Calculated properties

HISS run on interstitial H near the a-Al2O3/a-In3GaZn2O8 interface, 5.8 Å into the amorphous Al2O3 from interface 1, bonded to 1 O at charge +1, bonded to 2 Al at charge -1 (remark: one site in one model; a metastable level in HSE06; its depth differs with its charge; the same calculation in HSE06 missed its lab check) finished: transition level above valence band of amorphous In3GaZn2O8 (0/-1) = 2.41 eV
TASK run on In vacancy with 3 added H atoms near the amorphous HfO2/amorphous In3GaZn2O8 interface, 3.2 Å into the amorphous In3GaZn2O8 from interface 1 (remark: one site in one model; one charge is only metastable; the glass itself may hold the carrier; the same calculation in HSE06 missed its lab check) finished: transition level above valence band of amorphous In3GaZn2O8 (+2/0) = -0.34 eV